Compound, Space group, Method, ρλ product along the least favorable axis [×10⁻¹⁶ Ω m²]
Sr5Pd6P6, Pmma, r2SCAN, 71.9